Computed values

gas-phase elimination of atomic fluorine from SiHF2⁺ yielding SiHF⁺ / ωB97M-V//ωB97X-D3(BJ) (remark: not checked against measurements) / dissociation energy at 0 K: 6.22 eV
Si, vacancy (V_Si), N↑ − N↓ equivalent to 1 μB at q = +1 and 0 μB at q = 0 / r²SCAN (remark: the spin is unsure; a lower electronic state was found; may be wrong, to judge by measurements; from an extrapolated curve; such values missed their lab check) / relaxation energy (charge +1, from the geometry of charge 0): 0.26 eV / Huang Rhys factor (charge +1, from the geometry of charge 0): 21
O_i in a-In-Ga-Zn-O (In:Ga:Zn = 1:4:1), at a site where it rests at charge 0 as a peroxide ion, with O bonded to Ga at 1.90 Å, Zn at 2.00 Å, and O bonded to Ga at 2.00 Å, Ga at 2.18 Å, Fermi level at the conduction band minimum, against ½O2 / HSE06 (relaxed in HSE06) (remark: a learned potential made the glass; not checked against measurements, and a related check on crystals missed; one site in one model) / formation energy (charge 0): 1.33 eV / formation energy (charge -1): -0.48 eV / formation energy (charge -2): -2.19 eV
magnesium- and tantalum-codoped wurtzite AlN, with 4.17% and 2.08% of cation sites occupied, respectively, stress-free, Al45Mg2TaN48 SQS supercell, one configuration / r²SCAN+rVV10 (remark: not checked against measurements) / lattice constant a: 3.123 Å / lattice constant c: 4.985 Å